DFT results

Calculations on a free-standing (111) film of 5 cation layers cut from monoclinic (P21/c) Hf0.5Zr0.5O2 (Hf and Zr in alternate planes, with 4 HF taken up on each face per 49 Å² cell) with one-shot HSE06 on r2SCAN+rVV10 orbitals and geometries (remark: this method missed its lab check; sensitive to the arrangement of H; the k-mesh can miss a band edge) yield an ionisation energy I from bulk Ev at the face with higher E_vac of 8.29 eV and a bulk-referenced IP of the surface with the lower vacuum energy of 8.24 eV.

With PBEsol on r2SCAN geometries, we obtain for [1-10](112) slip in tetragonal niobium arsenide NbAs (I4₁md) (slip between atomic layers separated by 1.89 Å) (remark: not checked against measurements) an unstable stacking energy, atoms relaxed only perpendicular to the fault plane of 2442 mJ/m².

Calculations on a surface Ir atom (bonded to 9 Ir, and to N of the adsorbate; 1.1 Å below the adsorbate-free surface's top heavy atom) beside intact adsorbed NF3 on Ir(111)-(2×2)-O (θ = 1/4, fcc sites) (adsorbate coverage of 0.98 per nm²) with RPBE ΔSCF on r2SCAN+rVV10 geometries (remark: its lab check passed, but had no case like this; at best metastable, as a reacted form is lower) yield an Ir 4f7/2 core-level binding energy relative to EF (calibrated against one experimental peak) of 60.55 eV and an Ir 4f7/2 core-level shift with respect to the substrate line of -0.26 eV.

With PBEsol on HSE06 geometries, we obtain for an O antisite on the N site in sinoite (Si₂N₂O) (charge 0, spin 1/2, about C1 symmetry, nucleus: O with 2 Si at 1.63 Å, part of the defect, 2.9 Å from the atom with the most spin) (remark: this charge is never the stable one) an isotropic ¹⁷O hyperfine constant A_iso of -0.26 MHz, an anisotropic part b of the ¹⁷O hyperfine interaction (A∥ = a_iso + 2b) of -0.16 MHz, a ¹⁷O quadrupolar coupling constant CQ of -4.91 MHz and a local spin population from Voronoi analysis of 0.001 electrons.

With r2SCAN+rVV10, we obtain for the reaction Si-O + H2O → Si-OH + H-O of one molecule with one Si-O bond in glassy Si₄O₅N₂ (one typical bond, r = 1.62 Å, θ(Si–O–Si) = 124°, attacked Si with CN_O = 3 and CN_N = 1, leaving O with CN_Si = 2, result for the product) (remark: a learned potential made the glass; the attacked bond doesn't fully break) a distance between the attacked Si and the leaving O of 1.97 angstrom, a Si(attacked)–O(molecule) distance of 1.67 angstrom, a distance between the O of the molecule and the transferred H of 3.24 angstrom and a r(leaving O···transferred H) of 0.98 angstrom.

Calculations on substitutional Co on the Hf site in monoclinic HfO₂ with HSE (remark: this method missed its lab check) yield a highest stable charge state of 1 e and a lowest stable charge state q of -2 e.

With B2GP-PLYP-D3(BJ)//ωB97X-D3(BJ), we obtain for gaseous ZrH3⁻ (triplet, anion of: zirconium trihydride) (remark: the singlet is spin-contaminated, so the true gap may differ much; a ground state's spin is unsure) a singlet–triplet electronic energy gap (ES − ET) of 0.04 eV.

With r2SCAN+rVV10 on rescaled rev-vdW-DF2 geometries, we obtain for Ag in place of one Al atom in the top plane of the Al-terminated Al3Ta(110) surface (remark: the same calculation in rev-vdW-DF2 missed its lab check on pure metals) a reaction energy ΔE for host + Ag(s) → Ag-substituted host + Al(s) of 0.70 eV and a ΔE_seg (this site minus the equivalent site at 5.3 Å depth) of -0.45 eV.